First-principles data

At the MACE-MPA-0 (machine-learned potential) level, rhombohedral ZnB2SiO6 (#148) shows an elastic stiffness constant C44 of 40.79 GPa, an isotropic Poisson ratio (VRH) of 0.300, an isotropic aggregate V_P of 8.405 km/s, an aggregate shear-wave velocity V_S of 4.496 km/s and a Debye temperature (elastic) of 730.1 K.
According to PET-OMat-S (machine-learned potential), tetragonal Na2ZnSiTe4 (#82) has an elastic stiffness constant C44 of 13.80 GPa, an isotropic Poisson ratio (VRH) of 0.336, an isotropic aggregate V_P of 2.876 km/s, an aggregate shear-wave velocity V_S of 1.429 km/s and a Debye temperature (elastic) of 147.3 K.
According to MACE-MPA-0 (machine-learned potential), tetragonal CsKLi2Te2 (#99) has an elastic stiffness constant C44 of 8.99 GPa, an isotropic Poisson ratio (VRH) of 0.220, an isotropic aggregate V_P of 2.825 km/s, an aggregate shear-wave velocity V_S of 1.692 km/s and a Debye temperature (elastic) of 171.8 K.
At the PBEsol+D3 level, rhombohedral ZnSb2Se (#160) shows an elastic stiffness constant C44 of 14.74 GPa and an isotropic Poisson ratio (VRH) of 0.332.
According to MACE-MPA-0 (machine-learned potential), trigonal Sc3MoSn2N2 (#156) has an elastic stiffness constant C44 of 67.23 GPa, an isotropic Poisson ratio (VRH) of 0.255, an isotropic aggregate V_P of 5.625 km/s, an aggregate shear-wave velocity V_S of 3.226 km/s and a Debye temperature (elastic) of 419.1 K.
At the SevenNet-0 (machine-learned potential) level, K2Ca2BiAs (P4mm) shows an elastic stiffness constant C44 of 5.57 GPa, an isotropic Poisson ratio (VRH) of 0.335, an isotropic aggregate V_P of 2.979 km/s, an aggregate shear-wave velocity V_S of 1.484 km/s and a Debye temperature (elastic) of 148.2 K.
According to PET-OMAD-S (machine-learned potential), SnGe4C (I-4m2) (remark: doubtful: the cell is unstable against strain in DFT) has an elastic stiffness constant C44 of 35.33 GPa, an isotropic Poisson ratio (VRH) of 0.323, an empirically predicted hardness H_V of 4.763 GPa, an isotropic aggregate V_P of 4.586 km/s, an aggregate shear-wave velocity V_S of 2.344 km/s and a Debye temperature (elastic) of 286.6 K.
According to SevenNet-0 (machine-learned potential), tetragonal LuSbSe (#139) has an elastic stiffness constant C44 of 7.42 GPa, an isotropic Poisson ratio (VRH) of 0.348, an isotropic aggregate V_P of 3.186 km/s, an aggregate shear-wave velocity V_S of 1.538 km/s and a Debye temperature (elastic) of 176.1 K.
According to GGA-PBEsol, Y3Sc2AlN6 (P4/mmm) has an elastic stiffness constant C44 of 140.5 GPa, an isotropic Poisson ratio (VRH) of 0.202, an isotropic aggregate V_P of 8.450 km/s, an aggregate shear-wave velocity V_S of 5.162 km/s and a Debye temperature (elastic) of 730.4 K.
At the PET-OMAD-S (machine-learned potential) level, tetragonal ZrHf2CuN (#123) shows an elastic stiffness constant C44 of 51.58 GPa, an isotropic Poisson ratio (VRH) of 0.310, an isotropic aggregate V_P of 4.862 km/s, an aggregate shear-wave velocity V_S of 2.551 km/s and a Debye temperature (elastic) of 335.0 K.
At the GGA-PBEsol level, tetragonal AgCuGa2Se4 (#121) shows an elastic stiffness constant C44 of 32.28 GPa, an isotropic Poisson ratio (VRH) of 0.342, an isotropic aggregate V_P of 4.114 km/s, an aggregate shear-wave velocity V_S of 2.017 km/s and a Debye temperature (elastic) of 237.6 K.
At the PET-OMat-S (machine-learned potential) level, hexagonal RuGa2Al6 (#189) shows an elastic stiffness constant C44 of 36.53 GPa, an isotropic Poisson ratio (VRH) of 0.318, an isotropic aggregate V_P of 5.407 km/s, an aggregate shear-wave velocity V_S of 2.792 km/s and a Debye temperature (elastic) of 366.9 K.
According to PET-MAD-S 1.6 (machine-learned potential), tetragonal HfCu3S4 (#121) has an elastic stiffness constant C44 of 22.86 GPa, an isotropic Poisson ratio (VRH) of 0.402, an isotropic aggregate V_P of 4.402 km/s, an aggregate shear-wave velocity V_S of 1.783 km/s and a Debye temperature (elastic) of 225.4 K.
According to PET-OMat-S (machine-learned potential), rhombohedral LaNiZnAl (#160) has an elastic stiffness constant C44 of 28.31 GPa, an isotropic Poisson ratio (VRH) of 0.322, an isotropic aggregate V_P of 4.269 km/s, an aggregate shear-wave velocity V_S of 2.188 km/s and a Debye temperature (elastic) of 268.6 K.
At the HSE06 level, cubic Mn2IrSn (#216) (remark: not the ground state) shows an elastic stiffness constant C44 of 99.46 GPa, a maximum local spin moment of 4.390 μ_B and an isotropic Poisson ratio (VRH) of 0.371.
At the PET-MAD-S 1.6+D3(BJ) (machine-learned potential) level, tetragonal KLiMgTe2 (#119) shows an elastic stiffness constant C44 of 3.95 GPa and an isotropic Poisson ratio (VRH) of 0.306.